[PET-MAD-S 1.6 (machine-learned potential)] Ni3AgAu2In6 (R-3, No. 148), +3% equibiaxial strain in (0001): volume = 20.5 Å³/atom